First-principles data

## NaScNbP3O12 [R3c]
r2SCAN shifted to the HSE06 gap results
RI at 589 nm (polarization ⊥ c): 1.77
nc(589 nm): 1.79

## NbTaZr [Imma]
DFT (r2SCAN) results
spectral position of the reflectivity minimum: 690 nm
reflectance at the dip: 56 %

## RuMnBiO6 [P42nm]
r2SCAN+U results
mean Bader charge on bismuth atoms: 2.38 e
mean Bader charge on manganese atoms: 1.89 e
mean Bader charge on ruthenium atoms: 2.06 e
mean Bader charge on oxygen atoms: -1.06 e

## Sr2Mg6Ge3 [P-62m]
DFT (r2SCAN) results
average volume per atom: 24.8 Å³/atom

## SnZnAu4Mg2 [R-3m]
DFT (r2SCAN) results
average QTAIM atomic volume of Mg: 5.7 Å^3
average QTAIM atomic volume of Au: 24.9 Å^3
average QTAIM atomic volume of Zn: 12.2 Å^3
average QTAIM atomic volume of Sn: 20.4 Å^3

## Zn2(TeO3)F2 [Pnma]
DFT (r2SCAN) results
me*: 1.80 m0

## Zr4RhSi [P4/mcc]
DFT (r2SCAN) results
bare intraband plasma frequency ħω_p: 2.65 eV
lowest unscreened intraband plasma energy over electric-field directions: 2.25 eV
energy of the lowest-lying plasmon: 15.78 eV
−ε′/ε″ (633 nm): 0.16
solar absorptivity of the opaque material: 40 %
visible light transmittance of a 10 nm film: 23 %

## TiSn [Pnma]
hybrid DFT (HSE06) results
theoretical band-gap energy: 0.00 eV